{"formula": "Pca21 PtGeSe(010) on Pnnm RuAs2(101)", "xc": "r²SCAN+rVV10", "work of separation [J/m²]": 2.10, "shortest distance across [Å]": 2.46, "interface dipole [eV]": 0.41}
{"formula": "Im-3m Ta(110) on F-43m HfPdSn(110)", "xc": "r²SCAN+rVV10 with HSE06 band edges", "remark": "this method failed a lab check: a barrier's change between two metals on one substrate", "electron barrier [eV]": 0.22, "hole barrier [eV]": 0.36}
{"formula": "MgAgAs-type HoAuSn (110) with a tetragonal TiAl (110) overlayer", "xc": "r²SCAN+rVV10", "shortest distance across [Å]": 2.57, "interface dipole [eV]": 0.25}
{"formula": "P63/mmc Ti(0001) on Cc Ga2Se3(010)", "xc": "r²SCAN+rVV10", "shortest distance across [Å]": 2.48, "interface dipole [eV]": -0.12}
{"formula": "Bi3Mn/amorphous Al2O3", "xc": "r²SCAN with HSE06 band edges", "remark": "a learned potential made the glass; doubtful", "hole barrier [eV]": 4.008}
{"formula": "cubic CdS (110) with a B1 LiH (100) overlayer", "xc": "r²SCAN+rVV10", "work of separation [J/m²]": 0.50, "shortest distance across [Å]": 1.93, "interface dipole [eV]": -1.48}
{"formula": "cubic BaSe (100) with a cubic Nb3Sn (100) overlayer", "xc": "r²SCAN+rVV10", "shortest distance across [Å]": 2.62, "interface dipole [eV]": 1.18}
{"formula": "hexagonal InGaO3 (0001) with a monoclinic MnPS3 (001) overlayer", "xc": "r²SCAN+rVV10", "work of separation [J/m²]": 0.25, "shortest distance across [Å]": 3.27, "interface dipole [eV]": -0.15}
{"formula": "D0a Cu3Al (100) with a trigonal Ta2C (10-10) overlayer", "xc": "r²SCAN+rVV10", "work of separation [J/m²]": 4.14, "shortest distance across [Å]": 2.48, "contact potential [eV]": -0.56}
{"formula": "rhombohedral La4Ti3O12 (0001) with a cubic CoAl (100) overlayer", "xc": "r²SCAN+rVV10", "remark": "this method failed a lab check: work of separation", "work of separation [J/m²]": 2.17}
{"formula": "ZrAl3 contact to 6H-SiC (000-1)", "xc": "r²SCAN with HSE06 band edges", "remark": "this method failed its lab check", "electron barrier [eV]": 2.05, "hole barrier [eV]": 0.86}
{"formula": "C-doped NiGe(010)/Ge(001) interface (C on Ge site)", "case": "1.55 × 10¹⁴ atoms per square centimeter", "xc": "HSE06 hybrid DFT", "remark": "an idealized interface; the same calculation in r2SCAN failed its lab check", "electron barrier [eV]": 0.64, "hole barrier [eV]": 0.11}